Within LAK on r2SCAN geometries, In-doped Si₃Ge (P-4m2, 1.56% of Ge sites substituted, 1.9×10²⁰ cm⁻³) (ordered alloy, periodically repeated neutral dopants, lattice constants fixed at the undoped r2SCAN values, no SOC) (remark: not checked against measurements) is found to have a Fermi level position below the VBM in a rigid-band model of the undoped host with the same number of holes of 0.120 eV and a rigid-band density of states at the Fermi level of the undoped host at the same hole concentration of 2.6e+21 per eV per cm³.
an isolated pair of neutral Mg and Br atoms (lowest electronic state found, head-on collision, by centre-of-mass energy) was studied in scalar-relativistic LDA (remark: not checked against measurements; the basis may hold a barely bound electron too tightly), where its distance of closest approach at 300 eV equals 0.695 Å.
Within binary-encounter-Bethe (BEB) theory on Hartree-Fock orbitals with an ωB97M-V threshold, gaseous Mo(NtBu)(NH2) (name: amido(tert-butylimido)molybdenum) (remark: not checked against measurements; Hartree-Fock's electronic state may differ from DFT's) is found to have a total electron-impact ionization cross section at 50 eV of 18.9 Å², a total electron-impact ionization cross section at 70 eV of 20.0 Å², a total electron-impact ionization cross section at 100 eV of 19.6 Å², a total electron-impact ionization cross section at 200 eV of 15.6 Å², a total electron-impact ionization cross section at 500 eV of 9.23 Å² and a total electron-impact ionization cross section at 1000 eV of 5.60 Å².
Within PBEsol, polar orthorhombic (Pca21) ZrO2 with La on 6.25% of the cation sites and compensating vacancies on 1.56% of the O sites, with the dopants filling adjacent cation planes in turn, normal to the polar phase's b axis (stress-free, Zr30La2O63 cell) (remark: not checked against measurements) is found to have a Hill bulk modulus, B_H of 194 GPa and a Hill average of the shear modulus, μ_H of 93 GPa.
Al(CH₃)ClF* → Al(CH₃)Cl* + F* on the Al-terminated Al₃Ta(110) surface was studied in rev-vdW-DF2 (remark: this method missed its lab check; the top lies below the separated reactants or products), where its E_TS − E_IS, with the adsorbed reactant as initial state equals 0.60 eV and its transition-state level on the energy profile, with the gas-phase reactant as zero equals -1.45 eV.
Within r2SCAN ΔSCF on r2SCAN+rVV10 geometries, a C atom (bonded to 2 H and 2 C; C-C 1.52 Å) of intact adsorbed BuPO3H2 on surface of dried amorphous SiO₂, with exposed Si atoms under strain and 1.4 free OH per square nanometre (coverage 0.69 × 10¹⁴ cm⁻²) (remark: not checked against measurements; one small patch, and a learned potential made the glass; the surface is metastable, as it has a lower form; at best metastable, as a reacted form is lower) is found to have a core-level C 1s binding-energy shift (relative to C bonded to 2 H and 2 C in gaseous BuPO3H2, 1.52 and 1.52 Å from its heavy neighbours) of 0.46 eV, an initial-state part of the C 1s shift (relative to C bonded to 2 H and 2 C in gaseous BuPO3H2, 1.52 and 1.52 Å from its heavy neighbours) of 0.95 eV and a final-state (screening) part of the C 1s shift (relative to C bonded to 2 H and 2 C in gaseous BuPO3H2, 1.52 and 1.52 Å from its heavy neighbours) of -0.49 eV.
Within rev-vdW-DF2, the reaction Nb(CH3)3Cl2* + SiCl3* → Nb(CH3)3Cl* + SiCl4* on Si-terminated NbSi2(10-12) (remark: this method puts whole depositions too far uphill) is found to have a reaction energy with each species adsorbed separately of 0.58 eV.
D022 Pd₃Ta (DFT-r2SCAN optimised crystal structure) was studied in PBEsol + Boltzmann transport with a constant mean free path (remark: not checked against measurements), where its three-axis average of the transverse orbital MR at a field-mean free path product of 100 T nm equals 0.26 %, its three-axis average of the transverse orbital MR at a field-mean free path product of 1000 T nm equals 15 %, its longitudinal orbital MR ratio [ρ(B) − ρ(0)]/ρ(0) at Bℓ = 100 T nm, three-axis mean equals 0.19 % and its longitudinal orbital MR ratio [ρ(B) − ρ(0)]/ρ(0) at Bℓ = 1000 T nm, three-axis mean equals 13 %.